Within rev-vdW-DF2, Si₂H₆ adsorbed on I-precovered (5.9 nm⁻²) Si-terminated Mo₃Si(110) (1.35 nm² cell) (remark: it may split as it lands) is found to have a max. Si-H bond length (adsorbate) of 1.50 Å and a length of the Si–Si bond in the adsorbed state of 2.35 Å. Within BEEF-vdW on rev-vdW-DF2 geometries, an ordered monolayer of the phosphonic acid C12H27O3P (R-PO(OH)2 → RPO3H* + ½ H2, R = dodecyl) on bare WC(0001), ending in W (3.42 molecules per nm², 1 per cell) (remark: not checked against measurements) is found to have a monolayer formation energy per molecule from the uncoated substrate and the vapor (negative values favorable) of -2.92 eV and a Φ_bare of 5.09 eV. Within r2SCAN with semicore states, a Zn atom (bonded to 5 O at 1.96 to 2.47 Å) in a-InGaZnO (In:Ga:Zn = 3:2:1) (defect-free, quenched sample 4) (remark: such values missed their lab check; a learned potential made the glass) is found to have a ⁶⁷Zn quadrupolar coupling constant C_Q of 13.5 MHz. Al on Sn's site next to N on O's site in rutile SnO2 (P42/mnm) (charge -1, spin 1/2, about C2v symmetry, nucleus: O with 3 Sn at 2.04 to 2.09 Å, 2.74 Å from the atom with the most spin) was studied in PBEsol on HSE06 geometries, where its a_iso(¹⁷O) equals 7.64 MHz, its A_dip(¹⁷O) (A∥ = A_iso + 2A_dip) equals -1.65 MHz, its eQV_zz/h at the ¹⁷O nucleus equals 6.02 MHz and its local spin population from Voronoi analysis equals 0.002 electrons.